Relaxed structures from a DFT study of interstitial Al in MgZn7Se8 (F-43m)

They can include metastable forms and reference structures, such as a clean host or a free molecule. Learned potentials proposed many of the starting structures, and made any amorphous part.

A periodic cell (AlMg4Se32Zn28, charge +3), relaxed in DD-RSH-CAM with forces of up to 0.14 eV/Å left:
65
Lattice="0 11.4043 0 -11.4043 0 0 0 0 11.4043" pbc="T T T"
Mg -0.056 11.342 0.013
Al -8.619 2.779 0.07
Zn -0.07 5.649 0.079
Zn -2.887 8.511 0.07
Zn -5.747 11.33 0.08
Zn -2.822 2.704 0.152
Mg -5.754 5.642 0.187
Zn -8.695 8.576 0.154
Se -9.978 1.421 1.458
Se -4.343 1.365 1.479
Se -7.27 4.126 1.479
Se -1.487 4.232 1.482
Se -10.034 7.052 1.479
Se -4.286 7.111 1.515
Se -7.163 9.911 1.482
Se -1.481 9.917 1.496
Zn -5.75 2.756 2.916
Zn -0.076 2.815 2.91
Zn -8.642 5.646 2.918
Zn -2.908 5.657 2.91
Zn -5.74 8.49 2.912
Zn -0.058 8.502 2.902
Zn -8.582 11.324 2.91
Zn -2.896 11.34 2.903
Se -7.194 1.377 4.304
Se -1.47 1.369 4.316
Se -10.019 4.2 4.304
Se -4.315 4.191 4.295
Se -7.205 7.079 4.296
Se -1.487 7.075 4.301
Se -10.028 9.929 4.316
Se -4.319 9.91 4.301
Zn -8.727 2.669 5.646
Zn -5.753 5.641 5.589
Zn -2.78 8.616 5.641
Zn -2.893 2.781 5.748
Zn -8.616 8.503 5.748
Zn -0.056 11.343 5.749
Mg -0.047 5.647 5.76
Mg -5.745 11.35 5.759
Se -10.039 1.36 7.205
Se -4.301 1.387 7.203
Se -7.187 4.209 7.171
Se -1.474 4.176 7.191
Se -10.011 7.095 7.205
Se -4.311 7.083 7.156
Se -7.221 9.924 7.192
Se -1.466 9.932 7.206
Zn -5.763 2.673 8.611
Zn -0.073 2.763 8.601
Zn -8.724 5.631 8.611
Zn -5.74 5.658 8.561
Zn -2.751 5.651 8.601
Zn -0.05 8.487 8.606
Zn -5.744 8.645 8.6
Zn -8.635 11.325 8.601
Zn -2.911 11.348 8.605
Se -1.516 1.397 9.999
Se -4.327 4.215 10
Se -7.182 7.071 9.999
Se -10 9.882 9.999
Se -7.247 1.392 10.095
Se -10.007 4.15 10.095
Se -1.454 7.082 10.051
Se -4.316 9.945 10.052

A periodic cell (AlMg4Se32Zn28, charge +2, net moment 1 μB), relaxed in DD-RSH-CAM with forces of up to 0.12 eV/Å left:
65
Lattice="0 11.4043 0 -11.4043 0 0 0 0 11.4043" pbc="T T T"
Mg -0.058 11.34 0.032
Zn -2.813 2.717 0.13
Al -8.614 2.785 0.064
Mg -5.754 5.642 0.113
Zn -0.061 5.651 0.091
Zn -2.895 8.502 0.067
Zn -8.68 8.585 0.13
Zn -5.746 11.337 0.091
Se -9.972 1.426 1.461
Se -4.328 1.36 1.487
Se -7.257 4.139 1.468
Se -1.472 4.228 1.492
Se -10.038 7.069 1.488
Se -4.302 7.095 1.505
Se -7.169 9.925 1.492
Se -1.49 9.909 1.504
Zn -5.748 2.749 2.913
Zn -0.076 2.818 2.913
Zn -8.649 5.648 2.913
Zn -2.906 5.651 2.905
Zn -5.746 8.491 2.906
Zn -0.062 8.494 2.909
Zn -8.579 11.323 2.913
Zn -2.905 11.335 2.91
Se -7.199 1.368 4.291
Se -1.471 1.365 4.317
Se -10.03 4.197 4.29
Se -4.321 4.194 4.299
Se -7.202 7.075 4.299
Se -1.488 7.07 4.3
Se -10.031 9.927 4.317
Se -4.325 9.907 4.302
Zn -8.698 2.698 5.65
Zn -5.76 5.635 5.63
Zn -2.81 8.585 5.659
Zn -2.897 2.781 5.751
Mg -0.042 5.644 5.756
Zn -8.614 8.499 5.752
Zn -0.064 11.333 5.752
Mg -5.751 11.354 5.756
Se -7.24 4.155 7.096
Se -4.284 7.112 7.129
Se -10.042 1.355 7.179
Se -4.312 1.394 7.212
Se -1.474 4.179 7.197
Se -10.003 7.085 7.213
Se -7.218 9.924 7.197
Se -1.474 9.924 7.2
Zn -5.757 2.747 8.61
Zn -0.065 2.752 8.597
Zn -8.649 5.64 8.61
Zn -5.757 5.639 8.579
Zn -2.789 5.643 8.609
Zn -0.05 8.49 8.604
Zn -5.753 8.609 8.609
Zn -8.646 11.332 8.598
Zn -2.907 11.349 8.604
Se -1.494 1.375 10.001
Se -1.453 7.075 10.049
Se -10.023 9.903 10.001
Se -4.321 9.945 10.05
Se -7.237 1.405 10.083
Se -9.994 4.161 10.081
Se -4.24 4.155 10.061
Se -7.24 7.158 10.061

A periodic cell (AlMg4Se32Zn28, charge +1), relaxed in DD-RSH-CAM:
65
Lattice="0 11.4043 0 -11.4043 0 0 0 0 11.4043" pbc="T T T"
Mg -11.351 0.045 0.033
Zn -2.829 8.568 0.038
Zn -2.921 2.772 0.078
Zn -0.136 5.682 0.083
Zn -8.625 8.475 0.079
Zn -5.714 11.26 0.084
Mg -5.694 5.702 0.24
Se -9.777 1.62 1.282
Se -4.349 1.359 1.49
Se -1.505 4.215 1.482
Se -10.037 7.047 1.49
Se -4.214 7.184 1.528
Se -7.182 9.892 1.482
Se -1.417 9.981 1.46
Se -7.169 4.227 1.7
Zn -8.579 0.034 2.803
Zn -11.363 2.819 2.803
Zn -2.881 5.666 2.921
Zn -5.732 8.516 2.922
Zn -0.034 8.538 2.878
Zn -2.859 11.363 2.878
Zn -5.711 2.75 3.005
Zn -8.647 5.685 3.005
Se -1.389 1.399 4.239
Se -9.998 10.009 4.239
Se -7.216 1.376 4.337
Se -10.021 4.181 4.338
Se -4.298 4.241 4.34
Se -7.156 7.099 4.341
Se -1.481 7.137 4.274
Se -4.26 9.917 4.275
Zn -2.806 2.823 5.669
Zn -5.724 5.673 5.748
Mg -0.088 5.657 5.721
Zn -2.886 8.511 5.734
Zn -8.574 8.592 5.668
Mg -5.741 11.31 5.722
Zn -0.029 11.368 5.714
Zn -8.648 2.748 5.768
Se -4.175 1.327 7.078
Se -10.071 7.223 7.077
Se -1.454 9.943 7.134
Se -10.044 1.352 7.216
Se -7.176 4.221 7.157
Se -1.505 4.214 7.192
Se -4.309 7.088 7.166
Se -7.184 9.892 7.192
Zn -5.617 2.539 8.511
Zn -8.858 5.779 8.508
Zn -0.134 2.76 8.587
Zn -2.9 5.663 8.589
Zn -5.735 8.497 8.588
Zn -0.091 8.531 8.597
Zn -8.637 11.262 8.588
Zn -2.866 11.305 8.597
Zn -6.977 4.421 9.698
Se -7.141 1.226 10.007
Se -1.536 1.38 10.02
Se -4.311 4.194 9.987
Se -10.171 4.256 10.006
Se -7.203 7.085 9.986
Se -1.489 7.093 10.011
Se -10.017 9.861 10.021
Se -4.304 9.908 10.011
Al -8.309 3.088 11.239
